Ru2Cs3OCl10 (I4/mmm, #139) by r²SCAN+rVV10 => Cs 5p orbital occupancy per atom 6.0, DOS-weighted average of E − EF over occupied Cs 5p states -6.74 eV, Ru 4d orbital occupancy per atom 6.1, DOS-weighted average of E − EF over occupied Ru 4d states -3.82 eV, O 2p orbital occupancy per atom 4.5, DOS-weighted average of E − EF over occupied O 2p states -5.37 eV
Cu2RhNi2 (C2/m, #12) by DFT-r2SCAN => density of states at the Fermi level 0.96 per eV per atom